* zinc titanium fluoride (ZnTiF6) (R-3, No. 148): r²SCAN+U E_f -3.26 eV/atom